Calculated properties

We ran r2SCAN+rVV10 on MoSe4I in P-1 and found that its mean atoms-in-molecules (AIM) charge on Mo is 1.20 e, its mean atoms-in-molecules (AIM) charge on Se is -0.21 e and its mean atoms-in-molecules (AIM) charge on I is -0.35 e.
We ran DFT (r2SCAN) on TiTa3Mo4 in P4/mmm, tetragonal and found that its mean atoms-in-molecules (AIM) charge on Ti is 1.19 e, its mean atoms-in-molecules (AIM) charge on Ta is 0.48 e and its mean atoms-in-molecules (AIM) charge on Mo is -0.66 e.